Simulation summary

Q: What does r2SCAN give for an extra Ti atom in fluorosilicate glass (SiOF) with 7% F (charge +3, mean over cells' lowest sites) (remark: this method missed its lab check; the glass is a bond-switching model)?
A: The nearest-neighbour distance from Ti is 2.02 Å.

Q: What does LAK give for D1a Ni<sub>4</sub>W (remark: not checked against measurements)?
A: The specific Sharvin conductance, (001) plane is 0.755 ×10¹⁵ S/m², the specific Sharvin conductance, (100) plane is 0.524 ×10¹⁵ S/m², the specific Sharvin conductance, (110) plane is 0.525 ×10¹⁵ S/m², the specific Sharvin conductance, (101) plane is 0.696 ×10¹⁵ S/m², the specific Sharvin conductance, (111) plane is 0.670 ×10¹⁵ S/m² and the orientation-averaged ballistic conductance per unit area is 0.606 ×10¹⁵ S/m².

Q: What does rev-vdW-DF2 give for the band of the symmetric C-H stretch of CH2 bonded to C and O (mixed with the symmetric C-H stretch of CH3 bonded to C; one mode per cell) at the reacting site after the step O-H* + SiMe3(OEt) → O-SiMe2(OEt)* + CH4 on amorphous SiO<sub>2</sub> surface with 4.1 OH groups per nm² (1.5 nm² cell) (remark: such values missed their lab check in r2SCAN+rVV10; one small patch, and a learned potential made the glass; the product may have lower forms)?
A: The harmonic frequency is 2938 1/cm.

Q: What does LDA give for Ca-doped wurtzite ZnO with Ca on 25% of cation sites ((0001) film at +2% biaxial strain, one quasi-random Zn36Ca12O48 cell, single domain) (remark: not checked against measurements)?
A: The elastic constant C<sub>11</sub> is 182 GPa, the elastic constant C<sub>12</sub> is 118 GPa, the elastic constant C<sub>13</sub> is 102 GPa, the elastic constant C<sub>33</sub> is 133 GPa and the elastic constant C<sub>44</sub> is 41 GPa.

Q: What does HSE06 on r2SCAN+rVV10 geometries give for zincblende AlN with 8.33% of the cations replaced by Ti and 8.33% of the anions by C (stress-free, one quasi-random Al44Ti4C4N44 cell) (remark: this method missed its lab check)?
A: The calculated energy gap (counting any defect levels) is 3.35 eV.

Q: What does DLPNO-CCSD(T)/CBS//B3LYP-D4 plus ωB97M-V/SMD solvation give for the aqueous cleavage of the Si-Si bond of SiH(NH2)2-SiH3 (a cluster model of silicon-rich nitride) by F⁻ (3 further explicit waters, etchant at 1 mol/L, associative path) (remark: this method missed its lab check)?
A: The G(reactant complex) − G(separated reactants) at 25 °C is 39.9 kJ/mol, the Gibbs energy of activation Δ‡G for TS1 measured from the isolated reactants (formation of the Si-F bond, 25 °C) is 48.2 kJ/mol, the Gibbs free energy at 25 °C of adduct intermediate Int1 referenced to the infinitely separated reactants is 37.1 kJ/mol, the Gibbs free energy of TS2 (Si–Si bond cleavage) relative to the separated reactants at 25 °C is 61.5 kJ/mol, the Gibbs free energy of the second intermediate (bond cleaved, new group on the central atom) relative to the separated reactants at 25 °C is 41.0 kJ/mol and the free energy of the H-transfer transition state TS3 relative to the isolated reactants at 25 °C is 66.5 kJ/mol.

Task: estimate the r2SCAN result for Sc on Hf's site next to Y on Zr's site in HfZrO4 (space group Pc) (polar orthorhombic phase, Hf and Zr in alternate (001) planes, charge 0) (remark: such values missed their lab check).
Answer: initial-state O 1s core-level binding energy shift relative to the pristine crystal for an atom 2.9 Å from the defect center -0.29 eV, initial-state O 1s core-level binding energy shift relative to the pristine crystal for an atom 3.0 Å from the defect center 0.03 eV, initial-state O 1s core-level binding energy shift relative to the pristine crystal for an atom 3.4 Å from the defect center -0.12 eV, initial-state O 1s core-level binding energy shift relative to the pristine crystal for an atom 3.7 Å from the defect center 0.07 eV, initial-state O 1s core-level binding energy shift relative to the pristine crystal for an atom 3.8 Å from the defect center -0.21 eV and initial-state O 1s core-level binding energy shift relative to the pristine crystal for an atom 3.9 Å from the defect center -0.15 eV

Q: What does r2SCAN molecular dynamics give for the recoil ejection of MoS from the surface of S-modified Mo(110) (4.8 S nm⁻² added to the bare surface) (kick along the outward normal to the group MoS as a whole with ligands that it shared with its neighbours, which has 10 Mo-Mo, 1 Mo-S and 2 S-Mo bonds to the surface and whose Mo lies 1.74 Å below the highest atom, 0.84 nm² cell at 0 K, one trajectory after a recoil of 11.47 eV)?
A: The peak restoring force F<sub>max</sub> on MoS is 4.48 eV/Å, the height gain of the MoS at peak restoring force is 0.560 Å, the off-normal angle of the MoS trajectory as it gets clear of the surface is 4 degrees, the parallel kinetic energy E<sub>∥</sub> of MoS on clearing the surface is 0.00 eV, the internal kinetic energy E<sub>kin</sub>,int of MoS on clearing the surface is 0.40 eV and the kinetic energy of the substrate when the MoS group clears the surface is 0.79 eV.